DFT results

Compound & System & Method & Remark & Isotropic ⁹¹Zr HFCC [MHz] \\
\hline
m-zirconium(IV) oxide & iridium-on-zirconium substitution (Ir$_\text{Zr}$), charge +1, spin 1, about C1 symmetry, nucleus: Zr with 7 O at 2.04 to 2.39 Å, 3.37 Å from the atom with the most spin & r2SCAN on HSE06 geometries & hardly checked against measurements for such a metal; the ground state is unsure; the isotropic part is numerically unsure by about 3 MHz; the isotropic part lacks core polarization; in a test radical the isotropic part was over 25% off the all-electron value & -8.01 \\